Simulation summary

a-InGaZnO4 at a low density of 5.24 g/cm³, O atom (bonded to 2 In and 1 Ga; 3.24 Å from the defect) at an O vacancy holding one H (charge -1; as H on metal; the missing O was bonded to 1 Ga and 2 Zn; nearest metals Zn at 1.3 Å, Zn at 1.6 Å, Ga at 1.7 Å, In at 3.1 Å and Zn at 3.5 Å)
functional: DFT-r2SCAN
remark: such values missed their lab check; a learned potential made the glass; metals trap two of the electrons, and in HSE06 such forms are almost never as stable as charge +1
C_Q(¹⁷O): 4.72 MHz
asymmetry η_Q of the quadrupole coupling tensor: 0.28